Calculated properties

With r2SCAN, we obtain for Li substituting for Au in SrAu4Sn (space group F-43m) (1 in 16) a lattice constant a of 7.998 Å, a mean distance from the doped site to its 6 nearest neighbours of 2.642 Å and a change in volume per atom of -0.917 %.

With r2SCAN, we obtain for a fluorine dopant on an oxygen site in Ba2 O6 Sn1 Zr1 (space group I4/mmm) (1/18 substitution) a lattice constant a of 5.931 Å, a lattice constant c of 8.466 Å, a mean distance from the doped site to its 2 nearest neighbours of 2.284 Å and a change in volume per atom of 2.998 %.

With r2SCAN, we obtain for an indium dopant on a lead site (site 2 of 2) in Mg1 Pb2 S1 Se2 (space group Imm2) (10% In doping) a lattice constant a of 4.073 Å, a lattice constant b of 5.945 Å, a lattice constant c of 12.57 Å, a mean distance from the doped site to its 6 nearest neighbours of 2.957 Å and a change in volume per atom of -0.979 %.

Calculations on a tantalum dopant on a tungsten site (next to 6 Mo and 2 W) in Mo1 W2 (space group C2/m) (1/16 substitution) with r2SCAN yield a lattice constant a of 4.476 Å, a lattice constant b of 13.45 Å, a lattice constant c of 3.166 Å, a mean distance from the doped site to its 8 nearest neighbours of 2.760 Å and a change in volume per atom of 0.403 %.

Calculations on Cu2 Lu1 O4 (space group I41/a) with r2SCAN yield a lattice constant a of 5.577 Å, a lattice constant c of 9.509 Å, a density of 8.221 g/cm³, a mean distance to the nearest neighbour of 1.940 Å and a mean distance from Lu to its 8 nearest neighbours of 2.336 Å.

Calculations on Ba2 H1 P1 Pd1 (space group P21/m) with HSE06 yield a lattice constant a of 6.913 Å, a lattice constant b of 4.460 Å, a lattice constant c of 8.721 Å, a density of 5.366 g/cm³, a mean distance to the nearest neighbour of 2.386 Å and a β of the conventional cell of 108.1 °.

Calculations on a substitutional sodium atom (site 1 of 2) in 4H hexagonal Ag (1/36 substitution) with PBEsol yield a lattice constant a of 2.880 Å, a lattice constant c of 9.342 Å, a mean distance from the doped site to its 12 nearest neighbours of 2.899 Å and a change in volume per atom of 0.537 %.

With PBEsol, we obtain for Cu substituting for Pd (next to 12 Pd) in MnPd7 (space group Fm-3m) (1 in 28) (remark: not the ground state) a lattice constant a of 7.724 Å, a mean distance from the doped site to its 12 nearest neighbours of 2.708 Å and a change in volume per atom of -0.665 %.

Calculations on a zirconium dopant on a hafnium site in Hf1 Pd3 (space group Pm-3m) (1/8 substitution) with r2SCAN yield a lattice constant a of 3.984 Å, a mean distance from the doped site to its 12 nearest neighbours of 2.822 Å and a change in volume per atom of 0.166 %.

Calculations on an indium dopant on a cadmium site (site 1 of 6) in ordered CdS0.5Se0.5 (space group Pm) (1/12 substitution) with r2SCAN yield a lattice constant a of 7.377 Å, a lattice constant b of 4.259 Å, a lattice constant c of 10.49 Å, a mean distance from the doped site to its 4 nearest neighbours of 2.631 Å and a change in volume per atom of 1.436 %.

Calculations on a gold dopant on an iron site in Fe4 Pd1 Pt1 (space group F-43m) (6.25% Au doping) with PBEsol yield a lattice constant a of 6.725 Å, a mean distance from the doped site to its 6 nearest neighbours of 2.471 Å and a change in volume per atom of 3.158 %.

Calculations on an iron dopant on a nickel site in B1 La1 Ni1 Rh2 (space group P2/m) (1/6 substitution) with r2SCAN yield a lattice constant a of 4.094 Å, a lattice constant b of 4.264 Å, a lattice constant c of 4.263 Å, a mean distance from the doped site to its 2 nearest neighbours of 2.054 Å and a change in volume per atom of 0.373 %.

Calculations on Sn substituting for Al (12-fold site) in Ir5Al6 (space group C2/m) (1 in 18) with r2SCAN yield a lattice constant a of 7.244 Å, a lattice constant b of 12.78 Å, a lattice constant c of 4.236 Å, a mean distance from the doped site to its 12 nearest neighbours of 2.836 Å and a change in volume per atom of 1.364 %.

With r2SCAN, we obtain for a tin dopant on a niobium site in Cl6 Cs1 Nb1 (space group R-3m) (1/4 substitution) a lattice constant a of 6.924 Å, a lattice constant c of 18.89 Å, a mean distance from the doped site to its 6 nearest neighbours of 2.439 Å and a change in volume per atom of 0.121 %.

With r2SCAN, we obtain for Mo1 O5 V1 (space group Cm) a lattice constant a of 9.373 Å, a lattice constant b of 3.724 Å and a lattice constant c of 6.383 Å.

Calculations on Nb3Se2 (space group I4/mmm) with r2SCAN+D3(BJ) yield a lattice constant a of 3.392 Å, a lattice constant c of 16.68 Å, a density of 7.556 g/cm³, a mean distance to the nearest neighbour of 2.698 Å and a mean distance from Se to its 5 nearest neighbours of 2.698 Å.